When a Ga atom (with a share of the trapped electrons; neighbours O at 1.87, 1.88 and 1.98 Å; nearest metal Ga at 2.53 Å; 1.46 Å from the defect) at an O vacancy (charge 0; the missing O was bonded to 2 Ga and 1 Zn; nearest metals Ga at 1.4 Å, Ga at 1.5 Å, Zn at 2.8 Å, In at 2.9 Å and In at 3.4 Å) in amorphous InGaZnO4 is calculated with r2SCAN meta-GGA (remark: not checked against measurements; a learned potential made the glass; includes a lasting rearrangement of the glass; with the core hole its sign may differ), the initial-state Ga 1s core-level shift (CLS) from the mean Ga binding energy in the defect-free film is 0.04 eV and the initial-state contribution to the Ga 1s binding energy shift, referenced to the same atom with no defect present is -0.13 eV.